Simulation summary

According to r2SCAN meta-GGA, vanadium digermanide (VGe2) [P6_222] has an E_form of -0.13 eV atom⁻¹.
At the PET-OMat-S (machine-learned potential) level, NiCuAl2 [Cmme] shows an E_form of -0.39 eV atom⁻¹.
At the HSE06+D3(BJ) level, Cu2S3 [R-3m] (remark: doubtful: the reference from which the result counts may be unsound) shows an E_form of 0.05 eV atom⁻¹.
According to DFT (PBEsol), Mg2BeCd2HgS6 [Pm] has an E_form of -0.84 eV atom⁻¹.
At the r2SCAN meta-GGA level, Ti2ZrCo3 [P4/mmm] shows an E_form of -0.27 eV atom⁻¹.
At the DFT-LDA level, Fe3GaCd2 [P4/mmm] (remark: doubtful: it relaxed to a cell whose proportions differ from the given one's by over 8%) shows an E_form of 0.20 eV atom⁻¹.
At the GAM level, MgNi2O3 [C2/m] (remark: doubtful: it includes the strain energy of another functional's geometry) shows an E_form of -0.93 eV atom⁻¹.
At the r2SCAN+D3(BJ) level, BiAsTe [Pnma] (remark: doubtful: it includes the strain energy of another functional's geometry) shows an E_form of -0.05 eV atom⁻¹.
According to MACE-MPA-0 (machine-learned potential), dinickel boride (Ni2B) [P6_3/mmc] has an E_form of -0.11 eV atom⁻¹. As measured, Ni2B (tetragonal, I4/mcm) has a formation enthalpy of -63.8 kJ/mol (298 K).
According to AM05, Au6SnBi [Pmm2] (remark: doubtful: it includes the strain energy of another functional's geometry) has an E_form of -0.03 eV atom⁻¹.
According to WC, Ge5S2SeTe2 [I4mm] (remark: doubtful: it includes the strain energy of another functional's geometry) has an E_form of -0.14 eV atom⁻¹.
At the DFT-LDA level, MnAl2 [P4/mmm] (remark: doubtful: it includes the strain energy of another functional's geometry) shows an E_form of -0.18 eV atom⁻¹.
At the HSE06+D3(BJ) level, Hf3SeTe5 [P3m1] (remark: doubtful: it includes the strain energy of another functional's geometry) shows an E_form of -1.05 eV atom⁻¹.
At the WC level, HfMnSb [P4/nmm] (remark: doubtful: it includes the strain energy of another functional's geometry) shows an E_form of -0.26 eV atom⁻¹.
According to DFT-LDA, Mn2Au3 [I4/mmm] has an E_form of 0.17 eV atom⁻¹.
At the DFT (PBEsol) level, CdGeCl6 [R-3] shows an E_form of -0.89 eV atom⁻¹.
At the DFT-LDA level, AgCu3S2 [R-3m] (remark: doubtful: it includes the strain energy of another functional's geometry) shows an E_form of 0.00 eV atom⁻¹.
At the BLYP level, Ba2In2P2O [I4/mmm] shows an E_form of -0.95 eV atom⁻¹.
According to RPA@r2SCAN, yttrium monocarbide (YC) [F-43m] has an E_form of 0.39 eV atom⁻¹.
At the HSE06+D3(BJ) level, Ti4GeSe10 [P-3m1] (remark: doubtful: it includes the strain energy of another functional's geometry) shows an E_form of -1.05 eV atom⁻¹.
At the mBEEF level, Ag2InBiI6 [R3] (remark: doubtful: it includes the strain energy of another functional's geometry) shows an E_form of -0.47 eV atom⁻¹.
At the rVV10 level, C2H6Hg [P2_1/c] shows an E_form of -0.05 eV atom⁻¹.
At the RPA@r2SCAN level, HgHfN2 [P3m1] shows an E_form of -0.56 eV atom⁻¹.
At the HSE06+D3(BJ) level, HfTaSnTe6 [P3m1] (remark: doubtful: it includes the strain energy of another functional's geometry) shows an E_form of -0.43 eV atom⁻¹.
According to r2SCAN+rVV10, AgNi2InSb [P3m1] has an E_form of -0.11 eV atom⁻¹.
According to PET-MAD-S 1.6 (machine-learned potential), SnCd4SeTe4 [I4/mmm] has an E_form of -0.42 eV atom⁻¹.
At the DFT-LDA level, TiSHBr [R3m] (remark: doubtful: it includes the strain energy of another functional's geometry) shows an E_form of -1.24 eV atom⁻¹.
According to r2SCAN+rVV10, NbPt4S6Se4 [P3m1] has an E_form of -0.59 eV atom⁻¹.
According to MACE-MPA-0 (machine-learned potential), Pt4NiCd [P4/mmm] has an E_form of -0.13 eV atom⁻¹.
At the r2SCAN meta-GGA level, RaSnCl6 [R-3] shows an E_form of -1.80 eV atom⁻¹.
According to PET-MAD-S 1.6 (machine-learned potential), Hf2Au4Cd3 [P-3m1] has an E_form of -0.33 eV atom⁻¹.
According to r2SCAN+rVV10, TlAgSe [P4/nmm] has an E_form of -0.30 eV atom⁻¹. When TlAgSe (phase not stated) is measured, the formation enthalpy is -75.8 kJ/mol (298 K, EMF).